First-principles data

crystal & symmetry & functional & remark & net magnetization [μB per atom] \\
\hline
Bi5Ru2O12 & C2/m & DFT (r2SCAN) & - & 0.00 \\
Gd4Si3O12 & I-43d & hybrid DFT (HSE06) & the magnetic order is undecided & 0.37 \\
cubic Li$_{3}$PaO$_{4}$ (lithium protactinium oxide) & Pm$\bar{3}$n, No. 223 & DFT (r2SCAN) & - & 0.00 \\
monoclinic GaAlIr$_{2}$Te$_{8}$ (gallium aluminum iridium telluride) & Cm, No. 8 & r²SCAN+D4 & - & 0.00 \\
Y3NiSi3 & C2/m & DFT (r2SCAN) & the magnetic order is undecided & 0.10 \\
trigonal Na-La-Th-Os compound NaLa$_{2}$Th$_{2}$Os & P$\bar{3}$m1, No. 164 & DFT (PBEsol) & - & 0.00 \\
NaAgBeSiS4 & Pc & DFT (r2SCAN) & - & 0.00 \\
rhombohedral YIn(BO$_{3}$)$_{2}$ & R$\bar{3}$, No. 148 & hybrid DFT (HSE06) & - & 0.00 \\
Mg6Cu6Be & R-3m & DFT (r2SCAN) & - & 0.00 \\
tetragonal Na-Tl compound Na$_{14}$Tl & P4$_{2}$/mnm, No. 136 & DFT (r2SCAN) & - & 0.00 \\
Sr2Ag2SeSF2 & P4mm & r²SCAN+rVV10 & - & 0.00 \\
tetragonal Yb$_{4}$SiTe$_{2}$ & I$\bar{4}$2d, No. 122 & DFT (r2SCAN) & - & 0.00 \\
trigonal Y$_{2}$Zr$_{6}$P$_{9}$ (yttrium zirconium phosphide) & P$\bar{3}$1m, No. 162 & DFT (r2SCAN) & - & 0.00 \\
monoclinic Hg$_{13}$In$_{4}$As$_{12}$Se$_{36}$ & C2, No. 5 & r²SCAN+rVV10 & - & 0.00 \\
triclinic AgWO$_{4}$ (silver tungsten oxide) & P$\bar{1}$, No. 2 & DFT (r2SCAN) & - & 0.00 \\
cubic Y-Pd-Sn compound YPd$_{6}$Sn & Fm$\bar{3}$m, No. 225 & DFT (PBEsol) & - & 0.00 \\